* Zr₂ZnIn (100) surface [I4/mmm, no. 139], 6.5 Å film: PET-OMat-S (machine-learned potential) surface energy σ 1.3 J/m²
* dinickel silicide (101̄0) surface [P6̄2m, no. 189], 11.1 Å film: HSE03 (remark: doubtful: it includes the strain energy of another functional's geometry) surface energy σ 2.3 J/m²